{"compound": "triclinic FeZrF6", "space_group": "P-1, No. 2", "method": "GW (G0W0 from r²SCAN)", "calculated minimum direct band gap [eV]": 5.33, "calculated E_g (with SOC) [eV]": 5.30, "Z factor at the valence band edge": 0.72, "QP weight at the CBM": 0.73}
{"compound": "monoclinic In5GaS7", "space_group": "P21/m, No. 11", "method": "DFT (r2SCAN)", "calculated minimum direct band gap [eV]": 0.76}
{"compound": "CrVS3", "space_group": "R-3", "method": "hybrid DFT (HSE06)", "calculated minimum direct band gap [eV]": 1.52}
{"compound": "trigonal silver bismuth selenide", "space_group": "P-3m1, No. 164", "method": "hybrid DFT (HSE06)", "calculated minimum direct band gap [eV]": 1.37, "calculated E_g (with SOC) [eV]": 0.45, "calculated E_g^dir (with SOC) [eV]": 1.00}
{"compound": "monoclinic BaAg2GeF8", "space_group": "P2/m, No. 10", "method": "DFT (r2SCAN)", "calculated minimum direct band gap [eV]": 2.34}
{"compound": "monoclinic tristrontium tungstate", "space_group": "P21/c, No. 14", "method": "GW (G0W0 from r²SCAN)", "calculated minimum direct band gap [eV]": 5.31, "Z factor at the valence band edge": 0.75, "QP weight at the CBM": 0.81, "calculated E_g (with SOC) [eV]": 5.08, "calculated E_g^dir (with SOC) [eV]": 5.26}
{"compound": "monoclinic CuBr2·4H2O", "space_group": "P21/c, No. 14", "method": "hybrid DFT (HSE06)", "calculated minimum direct band gap [eV]": 2.89}
{"compound": "cubic BaLaMnH6", "space_group": "F-43m, No. 216", "method": "hybrid DFT (HSE06)", "calculated minimum direct band gap [eV]": 2.06, "calculated E_g (with SOC) [eV]": 1.70}
{"compound": "α-gallium fluoride", "method": "GW (G0W0 from r²SCAN)", "calculated minimum direct band gap [eV]": 10.23, "Z factor at the valence band edge": 0.81, "QP weight at the CBM": 0.88, "calculated E_g (with SOC) [eV]": 10.19, "calculated E_g^dir (with SOC) [eV]": 10.22, "expt.": "band gap = 9.6 eV (rhombohedral)"}
{"compound": "TlAsTe2", "space_group": "R3m", "method": "hybrid DFT (HSE06)", "calculated minimum direct band gap [eV]": 0.84, "calculated E_g (with SOC) [eV]": 0.15, "calculated E_g^dir (with SOC) [eV]": 0.61, "expt.": "TlAsTe2 (amorphous): optical gap = 0.62 eV (300 K)"}
{"compound": "rhombohedral In3CrS6", "space_group": "R3, No. 146", "method": "DFT (r2SCAN)", "calculated minimum direct band gap [eV]": 1.70}
{"compound": "monoclinic SrGaH4I", "space_group": "C2/m, No. 12", "method": "DFT (r2SCAN)", "calculated minimum direct band gap [eV]": 4.13, "calculated E_g (with SOC) [eV]": 3.97}
{"compound": "monoclinic K2VW3O12", "space_group": "C2/m, No. 12", "method": "hybrid DFT (HSE06)", "calculated minimum direct band gap [eV]": 2.39, "calculated E_g (with SOC) [eV]": 2.33}
{"compound": "NiGaAlO4", "space_group": "Imma", "method": "hybrid DFT (HSE06)", "calculated minimum direct band gap [eV]": 3.80}
{"compound": "monoclinic Rb3CeSb2Te6", "space_group": "C2/m, No. 12", "method": "hybrid DFT (HSE06)", "calculated minimum direct band gap [eV]": 2.07}
{"compound": "orthorhombic Li2HgSI2", "space_group": "Cmc21, No. 36", "method": "hybrid DFT (HSE06)", "calculated minimum direct band gap [eV]": 4.03, "calculated E_g (with SOC) [eV]": 3.78, "calculated E_g^dir (with SOC) [eV]": 3.78}
{"compound": "orthorhombic C16H12N2O8Zn", "space_group": "Fdd2, No. 43", "method": "hybrid DFT (HSE06)", "calculated minimum direct band gap [eV]": 4.23, "calculated E_g (with SOC) [eV]": 4.18}
{"compound": "orthorhombic Rb2HgBrCl3", "space_group": "Immm, No. 71", "method": "r²SCAN+rVV10", "calculated minimum direct band gap [eV]": 2.86, "calculated E_g (with SOC) [eV]": 1.46}
{"compound": "orthorhombic Tl2PdBr3F", "space_group": "Amm2, No. 38", "method": "hybrid DFT (HSE06)", "calculated minimum direct band gap [eV]": 2.28, "calculated E_g (with SOC) [eV]": 1.57, "calculated E_g^dir (with SOC) [eV]": 2.21}
{"compound": "Rb2CeCuCl8", "space_group": "P-1", "method": "hybrid DFT (HSE06)", "calculated minimum direct band gap [eV]": 2.53}
{"compound": "tetragonal ZnBeS2", "space_group": "I-42d, No. 122", "method": "DFT (r2SCAN)", "calculated minimum direct band gap [eV]": 3.56}
{"compound": "Eu(HF2)2", "space_group": "Fddd", "method": "hybrid DFT (HSE06)", "calculated minimum direct band gap [eV]": 3.18}
{"compound": "Na5AlS4", "space_group": "P21/m", "method": "DFT (r2SCAN)", "calculated minimum direct band gap [eV]": 3.43}
{"compound": "KAcCr2O8", "space_group": "P-3m1", "method": "hybrid DFT (HSE06)", "calculated minimum direct band gap [eV]": 4.29, "calculated E_g (with SOC) [eV]": 4.27, "calculated E_g^dir (with SOC) [eV]": 4.27}
{"compound": "CuPdO3", "space_group": "P-1", "method": "DFT (r2SCAN)", "calculated minimum direct band gap [eV]": 0.69}
{"compound": "tetragonal silver fluoride", "space_group": "I4/mmm, No. 139", "method": "hybrid DFT (HSE06)", "calculated minimum direct band gap [eV]": 2.67, "calculated E_g (with SOC) [eV]": 1.03, "calculated E_g^dir (with SOC) [eV]": 2.57, "expt.": "AgF (Fm-3m): smallest direct gap = 4.63 eV (single crystal, direct transition at zone centre), band gap = 2.8 eV"}
{"compound": "rhombohedral K3Na3MgBr8", "space_group": "R-3m, No. 166", "method": "hybrid DFT (HSE06)", "calculated minimum direct band gap [eV]": 5.43, "calculated E_g (with SOC) [eV]": 5.25, "calculated E_g^dir (with SOC) [eV]": 5.25}
{"compound": "K2MnVBr6", "space_group": "P21/c", "method": "hybrid DFT (HSE06)", "calculated minimum direct band gap [eV]": 3.43}
{"compound": "triclinic C9H15NO4", "space_group": "P-1, No. 2", "method": "hybrid DFT (HSE06)", "calculated minimum direct band gap [eV]": 5.14, "calculated E_g (with SOC) [eV]": 5.14}
{"compound": "PON9", "space_group": "P21/c", "method": "hybrid DFT (HSE06)", "calculated minimum direct band gap [eV]": 5.43, "calculated E_g (with SOC) [eV]": 5.42}
{"compound": "La2SeF4", "space_group": "R-3m", "method": "hybrid DFT (HSE06)", "calculated minimum direct band gap [eV]": 4.26, "calculated E_g (with SOC) [eV]": 4.12, "calculated E_g^dir (with SOC) [eV]": 4.12}
{"compound": "CsTcHBr6", "space_group": "P-1", "method": "hybrid DFT (HSE06)", "calculated minimum direct band gap [eV]": 2.52}